DFT results

Calculations on the PdZr–Al2O3 interface with r²SCAN with HSE06 band edges (remark: a learned potential made the glass; doubtful) yield a p-type Schottky barrier of 4.417 eV.